Calculated properties

formula, symmetry, system, theory, calculated Eg [eV], experiment
ZnAlPSe, "R3m, rhombohedral", +2.4% isotropic strain within the (0001) plane, PBEsol, 1.7, -
Ag₂HgBr₂I₂, "P1, triclinic", -, revM11, 6.7, -
Ti₄C₅ (titanium carbide), "I4/m, tetragonal", using the Ti₄N₅ cell parameters, LDA, 0.0, -
ZrPd₆Sb (zirconium palladium antimonide), "P4/mmm, tetragonal", -, PBEsol, 0.0, -
Sc2Te2S, C2/c, -, HISS+SOC, 0.6, -
Ta₃C₂ (tantalum carbide), "R3̄c, rhombohedral", -, HSE06, 0.0, -
OI2, I41/amd, -, optB86b-vdW, 0.0, -
RuAsP, "Pmn2₁, orthorhombic", "+3% equibiaxial strain in (001), other strain components zero", optB88-vdW, 0.4, unstrained RuAsP (phase not stated): band gap 0.8 eV
ordered Ge₀.₅Si₂.₅N₄, "F4̄3m, cubic", under 2 GPa pressure, HSE06, 4.9, -
Ba₂V₃O₉ (barium vanadium oxide), "P2₁, monoclinic", -1% isotropic strain within the (001) plane, BEEF-vdW, 0.3, -
BaMgAu₂Ga₂ intermetallic, "P3̄m1, trigonal", -, HSE06, 0.0, -
Mg₄TaNbN₆ (magnesium tantalum niobium nitride), "Cm, monoclinic", under 7.5 GPa pressure, DD-RSH-CAM, 3.3, -